Calculated properties

When the band of the antisymmetric N-H stretch of weakly hydrogen-bonded NH2 bonded to Si (4 modes per cell) at the reacting site before the step N-H* + HfCl4 → N-HfCl3* + HCl on (0001) face of beta-Si3N4 carrying 6.0 NH2 sites and 6.0 NH sites per nm² (slab model with a cell area of 1.5 nm²) is calculated with r²SCAN+rVV10 (remark: such values missed their lab check in r2SCAN+rVV10; rough for a hydrogen-bonded group), the anharmonic wavenumber estimated from a Morse potential is 3442 cm-1.